Calculated properties

O3-sodium cobalt oxide (space group R-3m), temperature: 300 by r2SCAN+U => four-phonon contribution to the total scattering rate of heat-carrying phonons at room temperature (BTE, r2SCAN+U) 10 %, MFP above which phonons contribute half of κL at room temperature from the Boltzmann transport equation with r²SCAN+U 50.4 nm